aqueous cleavage of the Si-Si bond of Si(OH)3-SiH2CH3 (a cluster model of carbon-doped silicon) by F⁻, microsolvated by 3 extra waters, 1 mol/L etchant, associative route by DLPNO-CCSD(T)/CBS//B3LYP-D4 plus ωB97M-V/SMD solvation (remark: this method missed its lab check; the change with temperature is unreliable) => log10 k (Eyring, per bond, k in s⁻¹, 80 °C, 1 M etchant) -0.7
the aqueous oxidation of the Ge-H bond of GeH3-H by H2O2 with NH3, 3 further explicit waters, etchant at 1 mol/L, its parts already together, one-step oxidation by DLPNO-CCSD(T)/CBS//B3LYP-D4 plus ωB97M-V/SMD solvation (remark: this method missed its lab check; the change with temperature is unreliable; B3LYP-D4 and ωB97M-V disagree, so the saddle may be misplaced; ωB97M-V's barriers for Ge and SiGe are far above those from measured etch rates) => log10 of the Eyring rate constant per bond (s⁻¹) at 80 °C and 1 M preassociated etchant -9.3